Crystal & Symmetry & Theory & Result \\
\hline
manganese carbide (Mn$_{23}$C$_6$) & Fm$\bar{3}$m, cubic & DFT (r2SCAN) & plasma frequency 1.34 eV; rms Fermi velocity 1.37 ×10⁵ m/s; resistivity times mean free path 39.8 ×10⁻¹⁶ Ω m²; spin polarisation of current -32 % \\
gallium sulfide (GaS$_2$) & P$\bar{1}$, triclinic & hybrid DFT (HSE06) & computed least direct gap 2.20 eV; computed band gap with spin-orbit coupling 2.17 eV \\